{"compound": "LaCo2F7", "space_group": "P21", "method": "r2SCAN+U", "D_calc [g/cm³]": 5.02, "energy above the convex hull of competing phases [meV atom⁻¹]": 44}
{"compound": "AgTiF6", "space_group": "P-1", "method": "r2SCAN meta-GGA", "D_calc [g/cm³]": 4.04, "energy above the convex hull of competing phases [meV atom⁻¹]": -6, "cohesive energy (E_coh) [eV atom⁻¹]": 4.37}
{"compound": "ZnSiN2", "space_group": "I-42d", "method": "r2SCAN meta-GGA", "D_calc [g/cm³]": 4.93, "energy above the convex hull of competing phases [meV atom⁻¹]": 7, "cohesive energy (E_coh) [eV atom⁻¹]": 4.89}
{"compound": "KAl2Bi", "space_group": "Cmcm", "system": "ISPIN = 1", "method": "r2SCAN meta-GGA", "D_calc [g/cm³]": 4.28, "cohesive energy (E_coh) [eV atom⁻¹]": 2.69, "D(EF) [per eV per atom]": 0.274}
{"compound": "Ba4SiP4", "space_group": "P42/nmc", "method": "LAK", "D_calc [g/cm³]": 4.06, "energy above the convex hull of competing phases [meV atom⁻¹]": 34}
{"compound": "Mn3FeGe3", "space_group": "Pmma", "method": "r2SCAN meta-GGA", "D_calc [g/cm³]": 7.08, "energy above the convex hull of competing phases [meV atom⁻¹]": 84, "cohesive energy (E_coh) [eV atom⁻¹]": 3.79, "D(EF) [per eV per atom]": 0.45}
{"compound": "FeBe4Al", "space_group": "F-43m", "method": "r2SCAN meta-GGA", "D_calc [g/cm³]": 3.63, "cohesive energy (E_coh) [eV atom⁻¹]": 4.10, "D(EF) [per eV per atom]": 0.258}
{"compound": "Sc2GaN3", "space_group": "Pnma", "method": "r2SCAN meta-GGA", "D_calc [g/cm³]": 4.09, "energy above the convex hull of competing phases [meV atom⁻¹]": 385, "cohesive energy (E_coh) [eV atom⁻¹]": 5.50}
{"compound": "LiCo2Si", "space_group": "Fm-3m", "method": "r2SCAN meta-GGA", "D_calc [g/cm³]": 6.42, "energy above the convex hull of competing phases [meV atom⁻¹]": 8, "cohesive energy (E_coh) [eV atom⁻¹]": 4.22, "D(EF) [per eV per atom]": 0.34}
{"compound": "NaIn4SnSb3", "space_group": "P-43m", "method": "r2SCAN+rVV10", "D_calc [g/cm³]": 5.47, "energy above the convex hull of competing phases [meV atom⁻¹]": 36, "cohesive energy (E_coh) [eV atom⁻¹]": 2.80, "D(EF) [per eV per atom]": 0.00}
{"compound": "MnRuO3(SO4)", "space_group": "P-1", "method": "r2SCAN+U+rVV10", "D_calc [g/cm³]": 4.60, "D(EF) [per eV per atom]": 0.04}
{"compound": "Fe2Pd3CuAl6", "space_group": "Immm", "method": "r2SCAN meta-GGA", "D_calc [g/cm³]": 6.78, "energy above the convex hull of competing phases [meV atom⁻¹]": 31, "cohesive energy (E_coh) [eV atom⁻¹]": 4.48, "D(EF) [per eV per atom]": 0.33}